Compound & Space group & System & Method & Remark & Defect formation energy [eV] \\
\hline
CoNi2CuAl4 & P4mm & neutral cobalt-on-nickel antisite (CoNi) (site 1 of 2), 32-atom cell, from the pure elements & vdW-DF2 & doubtful: it includes the strain energy of another functional's geometry & 0.05 \\
CaY3Ag4 & P4/mmm & neutral calcium vacancy (VCa), 32-atom cell, from the pure elements & r2SCAN+SOC & doubtful: it includes the strain energy of another functional's geometry & 2.16 \\